DFT results

At the r2SCAN level, In4AlSb4As (space group I-4m2) shows a calculated smallest direct gap of 0.268 eV.
According to SevenNet-0 (machine-learned potential), Ta2Pt9Ni (space group P4/mmm) has a formation energy of -0.49 eV per atom.
According to vdW-DF2, Cu4Zn2SnGeSe8 (space group No. 5) (at 0.5 GPa) has a volume of 25.4 Å³ per atom.
At the HSE06 level, La2Rh (space group No. 166) shows a calculated band gap of 0.00 eV.
At the SevenNet-0 (machine-learned potential) level, LaCoPdSb2 (space group No. 129) shows a lowest optical phonon at the zone centre (negative if imaginary) of 29.78 cm⁻¹.
At the optPBE-vdW level, Rb2Sc2Bi2Te (space group No. 139) shows a density of states within about 0.2 eV of the Fermi level of 0.330 states/eV per atom.
At the PBEsol level, SrAuAs (space group P-6m2) (+2.4% biaxial strain in the (0001) plane) shows a volume of 25.2 Å³ per atom.
According to r2SCAN, CuCNO (space group No. 186) has a median energy of the optical transitions of 6.881 eV.
At the r2SCAN level, OsGaO4 (space group No. 14) (-1% biaxial strain in the (100) plane) shows a density of states within about 0.4 eV of the Fermi level of 0.520 states/eV per atom, an energy relative to the unstrained cell of 3.050 meV/atom and a mean in-plane stress, positive in tension of -4.463 GPa.
When Mo (bcc, Im-3m) is measured, the shear modulus is 126 GPa and the Young's modulus is 324 GPa. At the EAM (force field) level, ω-Mo (remark: doubtful: it relaxed to a cell whose proportions differ from the given one's by over 8%) shows a shear modulus (Hill average) of 67.91 GPa, a Young's modulus (Hill average) of 175.8 GPa, an elastic constant C11 of 318.0 GPa, an elastic constant C12 of 124.6 GPa, an elastic constant C13 of 67.39 GPa and an elastic constant C33 of 189.9 GPa.
At the MACE-MPA-0 (machine-learned potential) level, LaYAl2O6 (space group No. 123) shows a lowest optical phonon at the zone centre (negative if imaginary) of -62.86 cm⁻¹.
According to optB88-vdW, C2CuN2Se2 (space group No. 12) (at 2 GPa) (remark: doubtful) has a density of states within about 0.2 eV of the Fermi level of 0.328 states/eV per atom and a largest spin moment on one atom of 0.000 μB.